Simulation summary

At the HSE level, ZnCuLiTe<sub>2</sub> (space group No. 115) shows a ΔH<sub>f</sub> of -0.62 eV per atom. At the r2SCAN+rVV10 level, Os<sub>2</sub>TaLu (space group No. 225) shows a ΔH<sub>f</sub> of -0.43 eV per atom.